dried amorphous SiO2, with strained, exposed Si and 1.4 free OH per nm², C atom (in C9H24N3Zr; bonded to 2 H, N and C; C-N 1.47 Å, C-C 1.53 Å) of reacted Zr(NEtMe)4 (split into C9H24N3Zr (on O and Si) and C3H8N (on Si)), coverage 0.69 per nm² by HSE06 ΔSCF on r²SCAN+rVV10 geometries (remark: its lab check passed, but had no case like this; one small patch, and a learned potential made the glass; the surface is metastable, as it has a lower form; other products may be lower) => core-level C 1s binding energy (from the vacuum level of the adsorbate-free surface, calibrated to one measured line) 290.40 eV